First-principles data

Sn2Ge2SSe3 (space group I4/mmm, No. 139), pressure: 1 GPa | DFT-PBEsol | V/N 23 A^3/atom
Pd9CuSn2 (space group P4/mmm, No. 123) | PET-OMat-S (machine-learned potential) | enthalpy of formation -0.4 eV/atom
NaNi2Ga (space group P6_3/mmc, No. 194) | HISS | lowest optical-branch frequency at the BZ center (negative for an imaginary mode) 31.26 cm-1
Ta2Nb2VC5 (space group R3m, No. 160) | DFT-PBEsol | enthalpy of formation -0.6 eV/atom